Calculated properties

Formula & Space group & Case & Method & Remark & Zr-91 spin-dipolar hyperfine constant A_dip (A∥ = A_iso + 2A_dip) [MHz] \\
\hline
monoclinic ZrO₂ & P2₁/c, no. 14 & (F(O) + V(O)) complex, charge 0, spin 1/2, on the O site with 4 Zr at a mean 2.21 Å and the O site with 3 Zr at a mean 2.09 Å, about C1 symmetry, nucleus: Zr with 6 O at 2.09 to 2.26 Å, 3.34 Å from the atom with the most spin & PBEsol on HSE06 geometries & hardly checked against measurements for such a metal; the orbital term is left out, and may be large; the isotropic part lacks core polarization & -6.56 \\
HfZrO4 & Pc & N on O's site next to a vacancy of O, polar orthorhombic phase, Hf and Zr in alternate (001) planes, charge 0, spin 1/2, on the O site with 1 Hf and 2 Zr at a mean 2.11 Å and the O site with 2 Hf and 2 Zr at a mean 2.19 Å, about C1 symmetry, nucleus: Zr with 6 O at 2.10 to 2.22 Å, with the most spin & HSE06 & the isotropic part lacks core polarization & -16.3 \\